Calculated properties

InGaZnO4 (P2/m), Zn on Ga's site next to a vacancy of O, Ga and Zn ordered in rows, charge -1, on the O site with 2 Ga at 1.88 to 2.15 Å and 2 Zn at 1.97 Å, atom: Ga with 5 O at 1.86 to 2.20 Å, 3.3 Å from the defect | r²SCAN ΔSCF (remark: such values missed their lab check, which had only other elements) | change in gallium 2p binding energy from its perfect-crystal value: -0.48 eV | initial-state contribution to the Ga 2p core-level shift relative to the perfect crystal: -0.46 eV | screening contribution to the Ga 2p binding-energy shift with respect to the pristine crystal: -0.02 eV